First-principles data

corundum (Al<sub>2</sub>O<sub>3</sub>), N<sub>O</sub>–Zn<sub>Al</sub> center; PBE0 (remark: the host may rearrange around N_O–Zn_Al(+3)); transition level above valence band (+3/+2) 1.28 eV
monoclinic HfO<sub>2</sub> (#14), Mg<sub>Hf</sub>–Mg<sub>Hf</sub> center; PBE0 (remark: the host may rearrange around Mg_Hf–Mg_Hf(-1)); binding energy (positive if they attract) (Mg_Hf(-1) + Mg_Hf(0) → Mg_Hf–Mg_Hf(-1)) 1.17 eV